Calculated properties

La$_2$Rh$_3$Si$_5$ (Ibam, orthorhombic); r²SCAN, quasi-harmonic to first order; mean linear thermal expansion at 300 K by r2SCAN: 8.8 10⁻⁶/K; mean linear thermal expansion from 300 to 1000 K by r2SCAN: 9.5 10⁻⁶/K; mean Grüneisen parameter at 300 K by r2SCAN: 1.68; thermal pressure coefficient at 300 K by r2SCAN: 3.66 MPa/K
Heusler Ru2TiSn (Fm-3m); r²SCAN, quasi-harmonic to first order; mean linear thermal expansion at 300 K by r2SCAN: 7.1 10⁻⁶/K; mean linear thermal expansion from 300 to 1000 K by r2SCAN: 7.5 10⁻⁶/K; mean Grüneisen parameter at 300 K by r2SCAN: 1.88
MgHfZr (P4/nmm); r²SCAN, quasi-harmonic to first order; mean linear thermal expansion at 300 K by r2SCAN: 10.6 10⁻⁶/K; mean linear thermal expansion from 300 to 1000 K by r2SCAN: 11.4 10⁻⁶/K; mean Grüneisen parameter at 300 K by r2SCAN: 1.23; thermal pressure coefficient at 300 K by r2SCAN: 2.20 MPa/K
CaB2C4 (Amm2); r²SCAN, quasi-harmonic to first order; mean linear thermal expansion at 300 K by r2SCAN: 4.2 10⁻⁶/K; mean linear thermal expansion from 300 to 1000 K by r2SCAN: 5.8 10⁻⁶/K; mean Grüneisen parameter at 300 K by r2SCAN: 0.85; thermal pressure coefficient at 300 K by r2SCAN: 1.43 MPa/K